## amorphous Ga<sub>0.4</sub>O<sub>0.6</sub>, holes trapped by the film itself, avg. over sites
DFT-HSE06 results
remark: this method missed its lab check; a learned potential made the glass
+1 → 0 charge transition level above the valence band top, atoms fixed in the relaxed structure of charge state +1: 2.62 eV
E<sub>c</sub> − E<sub>vert</sub>(+1→0): 1.13 eV

## amorphous In<sub>0.1429</sub>Ga<sub>0.1429</sub>Zn<sub>0.1429</sub>O<sub>0.5714</sub>, Pd<sub>In</sub> defect, avg. over sites
DFT-HSE06 results
remark: this method missed its lab check; a learned potential made the glass
+1 → 0 charge transition level above the valence band top, atoms fixed in the relaxed structure of charge state +1: 2.23 eV
E<sub>c</sub> − E<sub>vert</sub>(+1→0): 0.46 eV
-1 → 0 charge transition level above the valence band top, atoms fixed in the relaxed structure of charge state -1: 0.68 eV
E<sub>c</sub> − E<sub>vert</sub>(-1→0): 2.01 eV
-2 → -1 charge transition level above the valence band top, atoms fixed in the relaxed structure of charge state -2: 1.84 eV
E<sub>c</sub> − E<sub>vert</sub>(-2→-1): 0.86 eV

## amorphous Al<sub>0.4</sub>O<sub>0.6</sub>, Tl<sub>Al</sub> defect, avg. over sites
DFT-HSE06 results
remark: this method missed its lab check; a learned potential made the glass
-2 → -1 charge transition level above the valence band top, atoms fixed in the relaxed structure of charge state -2: 1.24 eV
E<sub>c</sub> − E<sub>vert</sub>(-2→-1): 4.22 eV

## amorphous Al<sub>0.25</sub>Si<sub>0.125</sub>O<sub>0.625</sub>, Cu<sub>Al</sub> defect, avg. over sites
DFT-HSE06 results
remark: this method missed its lab check; a learned potential made the glass; HSE06 spreads holes too much in silica; often inside a band
-1 → -2 charge transition level above the valence band top, atoms fixed in the relaxed structure of charge state -1: 5.90 eV
E<sub>c</sub> − E<sub>vert</sub>(-1→-2): -0.16 eV